[r2SCAN+rVV10] bare Si(100), with buckled dimers (p(2×2)), band of the antisymmetric C-H stretch of CH3 bonded to N (the higher in wavenumber of 2 such; 2 modes per cell) at the reacting site after the step SiMe3(NMe2) → SiMe3* + NMe2*, 1.2 nm² cell (remark: the product may have lower forms): mean length of the bonds involved in the stretch = 1.093 angstrom, bond-parallel Cartesian force constant k_∥ between the two bonded atoms = 29.5 eV/Å²
[HSE06-D3(BJ)//r2SCAN+rVV10] fluorinated monoclinic HfO2(-111) surface at a F coverage of 18.3 nm⁻², reaction Hf(C2H5)3* + F* → Hf vacancy + HfF(C2H5)3(g) at a top Hf atom (originally bonded to already come out onto the surface, 6.3 Å from its site, and has 6 F), after surface restructuring, in a cell of 1.31 nm² (remark: not checked against measurements; the surface has many rebuilt forms, and lower ones may exist; the surface is metastable, as it has a lower form): etch product desorption energy = 2.72 eV
[DD-PBE0 on HSE06 geometries] 4H-silicon carbide, N(C)–N(i) pair, 4H polytype, charge +1, spin 1/2, on the quasi-cubic site of C, about Cs symmetry, nucleus: N with 4 Si at 1.85 to 1.92 Å, part of the defect, 3.78 Å from the atom with the most spin: isotropic part of the nitrogen-14 hyperfine tensor = 7.66 MHz, ¹⁴N dipolar HFCC A_dip (A∥ = A_iso + 2A_dip) = 0.65 MHz, ¹⁴N nuclear quadrupole coupling constant = -0.97 MHz, spin density integrated over the atom's Voronoi cell = 0.012 electrons
[r2SCAN+rVV10] one In atom on a free-standing octahedral (1T) HfSe2 monolayer missing one Se atom from the upper face and a nearest Se atom from the lower face, adatom at its adsorption site, supercell with 46 sheet atoms: top filled electronic level, measured from the vacuum level on the side where the atom sits = -4.79 eV, lowest unoccupied molecular orbital (LUMO) energy with respect to the vacuum on the atom's side of the sheet = -4.69 eV
[r2SCAN+rVV10] α-cristobalite SiO2(101) with single silanols (one OH per surface Si) at 4.9 per nm², reaction O-H* + HfCp(NMe2)3 → O-Hf(NMe2)3* + CpH (first ligand exchange), 1.63 nm² supercell (remark: other bonds change too): zero-point correction to ΔE_rxn, from the separated reactants to the separated products = -0.06 eV
[optB88-vdW//rev-vdW-DF2] the reaction cyclo[C(CH2CH3)CH2CH2CH2CH2]* → cyclo[C(CH2CH3)CH2CH2CH2CH]* + H* on Rh(111) (remark: not checked against measurements): Δ_rE for separately adsorbed species = -0.42 eV
[ωB97M-V/SMD//B3LYP-D4] reaction of the OH⁻ anion with Si(OH)3–SnH3 (model compound for SiGeSn) that cleaves the Si–Sn linkage in water, 3 additional explicit H₂O, etchant at 1 mol L⁻¹, associative reaction path (remark: this method missed its lab check): effective activation Gibbs energy at 25 °C (maximum rise above the lowest preceding minimum, reactants included) = 50.0 kJ mol⁻¹, per-bond log10 TST rate (rate in s⁻¹) for 1 M etchant at T = 25 °C = 4.0, log10 k_Eyring (second order, per bond, k in L mol⁻¹ s⁻¹, dilute limit, 25 °C) = 6.9
[r2SCAN+rVV10] vacancy-compensated Be-substituted B1-AlN (dopant cation fraction 6.25%, 2.08% of N sites empty), zero external stress, random alloy modelled by one Al45Be3N47 SQS: volume/cation = 16.35 Å3